{"formula": "Sc₂B₂S", "sg": "R-3m", "xc": "r2SCAN", "net magnetization [μ_B/atom]": 0.00}